{"formula": "amorphous In-Ga-O with In:Ga = 1:2", "case": "O atom (neighbours Ga at 1.91 Å (which has 5 O), In at 2.07 Å (5 O), In at 2.15 Å (7 O)), defect-free, quenched sample 3, 1 eV broadening, energy scale calibrated to ZnO's measured peak", "xc": "r2SCAN with a full core hole", "remark": "not checked against measurements; a learned potential made the glass", "σ_peak (O K-edge absorption, 1st of 3 peaks) [Mb]": 0.92, "O K-edge XAS intensity at the top of peak 2 of 3 (as a cross section) [Mb]": 0.79, "O K-edge absorption cross section at the 3rd of 3 peaks [Mb]": 0.75}
{"formula": "amorphous Ga-Zn-O with Ga:Zn = 5:1", "case": "O atom (neighbours Ga at 1.83 Å (which has 4 O), Ga at 1.96 Å (5 O), Ga at 1.97 Å (5 O)), defect-free, quenched sample 7, 1 eV broadening, energy scale calibrated to ZnO's measured peak", "xc": "r2SCAN with half a core hole", "remark": "not checked against measurements; a learned potential made the glass", "σ_peak (O K-edge absorption, 1st of 3 peaks) [Mb]": 1.07, "O K-edge XAS intensity at the top of peak 2 of 3 (as a cross section) [Mb]": 1.02, "O K-edge absorption cross section at the 3rd of 3 peaks [Mb]": 0.56}
{"formula": "amorphous In-Zn-O with In:Zn = 1:5", "case": "O atom (neighbours Zn at 1.93 Å (which has 4 O), Zn at 1.94 Å (4 O), Zn at 2.01 Å (5 O), Zn at 2.18 Å (5 O)), defect-free, quenched sample 2, 1 eV broadening, energy scale calibrated to ZnO's measured peak", "xc": "LAK with a full core hole on r2SCAN geometries", "remark": "not checked against measurements; a learned potential made the glass", "σ_peak (O K-edge absorption, 1st of 3 peaks) [Mb]": 1.04, "O K-edge XAS intensity at the top of peak 2 of 3 (as a cross section) [Mb]": 1.00, "O K-edge absorption cross section at the 3rd of 3 peaks [Mb]": 0.46}
{"formula": "amorphous In-Ga-O with In:Ga = 1:5", "case": "O atom (neighbours Ga at 1.86 Å (which has 4 O), Ga at 1.91 Å (4 O), Ga at 2.03 Å (4 O); 1.69 Å from the defect) at an O vacancy (charge +2; the missing O was bonded to 3 Ga; nearest metals Ga at 2.2 Å, Ga at 2.3 Å, Ga at 2.3 Å, Ga at 3.4 Å and In at 3.4 Å), 1 eV broadening, energy scale calibrated to ZnO's measured peak", "xc": "LAK with a full core hole on r2SCAN geometries", "remark": "not checked against measurements; a learned potential made the glass", "σ_peak (O K-edge absorption, 1st of 2 peaks) [Mb]": 1.39, "O K-edge XAS intensity at the top of peak 2 of 2 (as a cross section) [Mb]": 0.43}
{"formula": "amorphous In-Ga-Zn oxide (In:Ga:Zn = 3:2:1)", "case": "O atom (neighbours Ga at 1.85 Å (which has 4 O), In at 2.21 Å (6 O), In at 2.21 Å (6 O), Ga at 2.22 Å (5 O)), defect-free, quenched sample 4, 1 eV broadening, energy scale calibrated to ZnO's measured peak", "xc": "LAK with a full core hole on r2SCAN geometries", "remark": "not checked against measurements; a learned potential made the glass", "σ_peak (O K-edge absorption, 1st of 3 peaks) [Mb]": 0.90, "O K-edge XAS intensity at the top of peak 2 of 3 (as a cross section) [Mb]": 0.85, "O K-edge absorption cross section at the 3rd of 3 peaks [Mb]": 0.51}
{"formula": "amorphous In-Zn-O with In:Zn = 2:1", "case": "O atom (neighbours In at 2.10 Å (which has 5 O), In at 2.12 Å (4 O), Zn at 2.18 Å (4 O), In at 2.27 Å (5 O); 2.89 Å from the defect) at an O vacancy (charge 0; the missing O was bonded to 3 In and 1 Zn; nearest metals In at 1.2 Å, In at 2.2 Å, In at 2.4 Å, Zn at 2.6 Å and In at 3.6 Å), 1 eV broadening, energy scale calibrated to ZnO's measured peak", "xc": "LAK with a full core hole on r2SCAN geometries", "remark": "not checked against measurements; a learned potential made the glass; it may ionize in a larger cell", "σ_peak (O K-edge absorption, 1st of 3 peaks) [Mb]": 1.04, "O K-edge XAS intensity at the top of peak 2 of 3 (as a cross section) [Mb]": 0.64, "O K-edge absorption cross section at the 3rd of 3 peaks [Mb]": 0.34}
{"formula": "amorphous In-Zn-O with In:Zn = 1:2", "case": "O atom (neighbours Zn at 1.90 Å (which has 5 O), Zn at 1.99 Å (5 O), In at 2.12 Å (6 O), In at 2.27 Å (5 O)), defect-free, quenched sample 7, 1 eV broadening, energy scale calibrated to ZnO's measured peak", "xc": "LAK with a full core hole on r2SCAN geometries", "remark": "not checked against measurements; a learned potential made the glass", "σ_peak (O K-edge absorption, 1st of 4 peaks) [Mb]": 0.91, "O K-edge XAS intensity at the top of peak 2 of 4 (as a cross section) [Mb]": 0.88, "O K-edge absorption cross section at the 3rd of 4 peaks [Mb]": 0.49, "O K-edge absorption cross section at the 4th of 4 peaks [Mb]": 0.46}
{"formula": "reduced-density amorphous InGaZnO4 (ρ = 5.53 g cm⁻³)", "case": "O atom (neighbours Zn at 1.87 Å (which has 4 O), In at 2.03 Å (4 O), In at 2.08 Å (5 O)), defect-free, quenched sample 6, 1 eV broadening, energy scale calibrated to ZnO's measured peak", "xc": "r2SCAN with a full core hole", "remark": "not checked against measurements; a learned potential made the glass", "σ_peak (O K-edge absorption, 1st of 4 peaks) [Mb]": 0.92, "O K-edge XAS intensity at the top of peak 2 of 4 (as a cross section) [Mb]": 0.79, "O K-edge absorption cross section at the 3rd of 4 peaks [Mb]": 0.46, "O K-edge absorption cross section at the 4th of 4 peaks [Mb]": 0.40}
{"formula": "amorphous Ga-Zn-O with Ga:Zn = 2:1", "case": "O atom (neighbours Zn at 1.81 Å (which has 4 O), Zn at 1.84 Å (4 O), Zn at 1.91 Å (5 O)), defect-free, quenched sample 2, 1 eV broadening, energy scale calibrated to ZnO's measured peak", "xc": "LAK with a full core hole on r2SCAN geometries", "remark": "not checked against measurements; a learned potential made the glass", "σ_peak (O K-edge absorption, 1st of 4 peaks) [Mb]": 0.73, "O K-edge XAS intensity at the top of peak 2 of 4 (as a cross section) [Mb]": 0.69, "O K-edge absorption cross section at the 3rd of 4 peaks [Mb]": 0.65, "O K-edge absorption cross section at the 4th of 4 peaks [Mb]": 0.59}
{"formula": "amorphous In-Ga-O with In:Ga = 2:1", "case": "O atom (neighbours Ga at 2.04 Å (which has 6 O), In at 2.12 Å (5 O), In at 2.19 Å (6 O), In at 2.26 Å (7 O)), defect-free, quenched sample 2, 1 eV broadening, energy scale calibrated to ZnO's measured peak", "xc": "r2SCAN with half a core hole", "remark": "not checked against measurements; a learned potential made the glass", "σ_peak (O K-edge absorption, 1st of 3 peaks) [Mb]": 1.27, "O K-edge XAS intensity at the top of peak 2 of 3 (as a cross section) [Mb]": 0.91, "O K-edge absorption cross section at the 3rd of 3 peaks [Mb]": 0.94}
{"formula": "amorphous In-Ga-O with In:Ga = 3:1", "case": "O atom (neighbours Ga at 1.84 Å (which has 4 O), In at 2.16 Å (6 O), In at 2.18 Å (6 O), In at 2.52 Å (6 O)), defect-free, quenched sample 5, 1 eV broadening, energy scale calibrated to ZnO's measured peak", "xc": "r2SCAN with half a core hole", "remark": "not checked against measurements; a learned potential made the glass", "σ_peak (O K-edge absorption, 1st of 3 peaks) [Mb]": 1.19, "O K-edge XAS intensity at the top of peak 2 of 3 (as a cross section) [Mb]": 1.09, "O K-edge absorption cross section at the 3rd of 3 peaks [Mb]": 0.65}
{"formula": "amorphous In-Ga-Zn oxide (In:Ga:Zn = 4:2:3)", "case": "O atom (neighbours Ga at 1.90 Å (which has 4 O), Zn at 2.06 Å (4 O), In at 2.10 Å (4 O), In at 2.29 Å (5 O); 2.2 Å from the defect) at an O vacancy (charge +2; the missing O was bonded to 2 In, 1 Ga and 1 Zn; nearest metals In at 2.1 Å, Zn at 2.3 Å, Ga at 2.5 Å, In at 2.7 Å and In at 3.4 Å), 1 eV broadening, energy scale calibrated to ZnO's measured peak", "xc": "r2SCAN with a full core hole", "remark": "not checked against measurements; a learned potential made the glass", "σ_peak (O K-edge absorption, 1st of 4 peaks) [Mb]": 0.92, "O K-edge XAS intensity at the top of peak 2 of 4 (as a cross section) [Mb]": 0.89, "O K-edge absorption cross section at the 3rd of 4 peaks [Mb]": 0.69, "O K-edge absorption cross section at the 4th of 4 peaks [Mb]": 0.47}
{"formula": "amorphous In-Zn-O with In:Zn = 5:1", "case": "O atom (neighbours Zn at 2.02 Å (which has 4 O), In at 2.09 Å (6 O), In at 2.21 Å (6 O), In at 2.29 Å (6 O)), defect-free, quenched sample 6, 1 eV broadening, energy scale calibrated to ZnO's measured peak", "xc": "r2SCAN with half a core hole", "remark": "not checked against measurements; a learned potential made the glass", "σ_peak (O K-edge absorption, 1st of 2 peaks) [Mb]": 1.09, "O K-edge XAS intensity at the top of peak 2 of 2 (as a cross section) [Mb]": 1.07}
{"formula": "amorphous InGaZnO_x (In/Ga/Zn molar ratio 1/4/1)", "case": "O atom (neighbours Ga at 1.89 Å (which has 4 O), Ga at 1.94 Å (4 O), Ga at 2.00 Å (6 O), Zn at 2.26 Å (5 O)), defect-free, quenched sample 8, 1 eV broadening, energy scale calibrated to ZnO's measured peak", "xc": "r2SCAN with half a core hole", "remark": "not checked against measurements; a learned potential made the glass", "σ_peak (O K-edge absorption, 1st of 3 peaks) [Mb]": 1.16, "O K-edge XAS intensity at the top of peak 2 of 3 (as a cross section) [Mb]": 1.16, "O K-edge absorption cross section at the 3rd of 3 peaks [Mb]": 0.41}
{"formula": "amorphous In-Ga-Zn oxide (In:Ga:Zn = 2:3:1)", "case": "O atom (neighbours Ga at 1.87 Å (which has 5 O), Ga at 1.92 Å (5 O), Ga at 2.06 Å (5 O), Ga at 2.14 Å (5 O)), defect-free, quenched sample 3, 1 eV broadening, energy scale calibrated to ZnO's measured peak", "xc": "r2SCAN with a full core hole", "remark": "not checked against measurements; a learned potential made the glass", "σ_peak (O K-edge absorption, 1st of 3 peaks) [Mb]": 1.29, "O K-edge XAS intensity at the top of peak 2 of 3 (as a cross section) [Mb]": 1.00, "O K-edge absorption cross section at the 3rd of 3 peaks [Mb]": 0.93}
{"formula": "amorphous Ga-Zn-O with Ga:Zn = 1:2", "case": "O atom (neighbours Zn at 1.91 Å (which has 4 O), Zn at 1.96 Å (5 O), Zn at 1.99 Å (5 O), Zn at 2.00 Å (5 O)), defect-free, quenched sample 3, 1 eV broadening, energy scale calibrated to ZnO's measured peak", "xc": "LAK with a full core hole on r2SCAN geometries", "remark": "not checked against measurements; a learned potential made the glass", "σ_peak (O K-edge absorption, 1st of 3 peaks) [Mb]": 1.13, "O K-edge XAS intensity at the top of peak 2 of 3 (as a cross section) [Mb]": 0.52, "O K-edge absorption cross section at the 3rd of 3 peaks [Mb]": 0.45}
{"formula": "amorphous InGaZnO_x (In/Ga/Zn molar ratio 5/1/6)", "case": "O atom (neighbours In at 2.05 Å (which has 5 O), In at 2.07 Å (6 O), In at 2.08 Å (5 O)), defect-free, quenched sample 5, 1 eV broadening, energy scale calibrated to ZnO's measured peak", "xc": "r2SCAN with a full core hole", "remark": "not checked against measurements; a learned potential made the glass", "σ_peak (O K-edge absorption, 1st of 4 peaks) [Mb]": 0.81, "O K-edge XAS intensity at the top of peak 2 of 4 (as a cross section) [Mb]": 0.73, "O K-edge absorption cross section at the 3rd of 4 peaks [Mb]": 0.66, "O K-edge absorption cross section at the 4th of 4 peaks [Mb]": 0.67}